DFT results

According to r2SCAN, In2GaAlO6 (indium gallium aluminum oxide) [Cm, no. 8] (-2% biaxial strain in the (001) plane) has a volume of 11 Å³ per atom.